Calculated properties

Crystal  Space group  System  Theory  Result
Sc2Sr3O7  I4/mmm, No. 139  (001) in-plane biaxial strain of +0.75%  SOGGA  DOS within ~0.4 eV of E_F 0.894 states/eV per atom; energy difference ΔE with respect to the unstrained lattice 1.053 meV atom⁻¹; ⟨σ_∥⟩ (tension positive) 1.747 GPa
Cr2W3Ta3  Immm, No. 71  -  DFT (PBEsol)  DOS within ~0.2 eV of E_F 0.546 states/eV per atom; isotropic shear modulus μ (Hill approximation) 109.6 GPa; aggregate Young's modulus Y (VRH) 288.3 GPa; ν_VRH 0.315; longitudinal sound speed in the polycrystalline material 5.003 km s⁻¹; aggregate shear-wave velocity V_S 2.598 km s⁻¹
CuBaSO6  P312, No. 149  -  MACE-MPA-0 (machine-learned potential)  heat of formation -1.3 eV atom⁻¹
MgSb4O8  P-1, No. 2  -  r²SCAN+D3(BJ)  calculated direct gap E_g,dir 2.229 eV
TiSr2O3F2  P4/nmm, No. 129  -  HSE06 hybrid DFT  volume 14 A^3/atom
Ba2GeF8  C2/m, No. 12  -  EV93  calculated band gap 5.8 eV
Fe15Pt  Pm-3m, No. 221  -  DFT (PBEsol)  DOS within ~0.4 eV of E_F 0.903 states/eV per atom; spin polarisation in the vicinity of the Fermi level 16.40 %; largest on-site spin moment 2.361 μB
AuCuK2Cl6  I4/mmm, No. 139  -  PET-MAD-S 1.6 (machine-learned potential)  volume 26 A^3/atom
AgNa5As2  R-3m, No. 166  -  DFT (PBEsol)  volume 23 A^3/atom
ZrHf3O2Te2  P3m1, No. 156  -  r2SCAN meta-GGA  elastic constant C33 249.2 GPa; elastic constant C44 39.07 GPa; ν_VRH 0.360; longitudinal sound speed in the polycrystalline material 4.080 km s⁻¹; aggregate shear-wave velocity V_S 1.909 km s⁻¹; Debye temperature derived from elastic moduli 245.7 K
BeZnTe2  I-42d  -  MACE-MPA-0 (machine-learned potential)  volume 26 A^3/atom
Be2Hg2MgS5  I-4m2, No. 119  -  MN12-L  calculated direct gap E_g,dir 1.729 eV